rock-salt calcium monosulfide
functional: GW (G0W0 from PBE)
calculated Eg^dir: 5.066 eV
measured: smallest direct gap 5.3 eV

tetragonal SnZnO2 (#99)
functional: HSE06@PBE
calculated Eg^dir: 2.499 eV